DFT results

| Crystal | Symmetry | System | Functional | Remark | Result |
|---|---|---|---|---|---|
| rhombohedral Sb₄SiSe₇S | No. 160 | - | DFT (PBEsol) | - | bulk modulus 36 GPa |
| orthorhombic Pt₄Pd₃ | No. 71 | neutral missing Pd atom (next to 6 Pd and 6 Pt), 35-atom supercell, Pd-rich conditions | SOGGA | doubtful: it includes the strain energy of another functional's geometry | ΔEf 1.79 eV |